DFT results

We ran PBEsol on HSE06 geometries on the H–Au complex (H_i–Au_Si) in Si-I (charge -1, spin 1/2, about C1 symmetry, nucleus: Si with 3 Si at 2.32 to 2.34 Å, 1 H at 2.40 Å and 1 Au at 2.41 Å, 4.08 Å from the atom with the most spin) (remark: rough, as it's sensitive to the k-mesh; the isotropic part lacks core polarization) and found that its ²⁹Si isotropic hf coupling (Axx + Ayy + Azz)/3 is 12.0 MHz and its ²⁹Si anisotropic hyperfine parameter b (with A∥ = a + 2b) is 0.91 MHz.